DFT results

formula, system, method, remark, reaction energy for dissociation at 0 K [eV]
gas-phase dissociation CHF=CF⁺ → CHFC + F⁺, "parent molecule: 1,2-difluorovinyl radical", ωB97M-V//ωB97X-D3(BJ), not checked against measurements; a ground state's spin is unsure, 12.07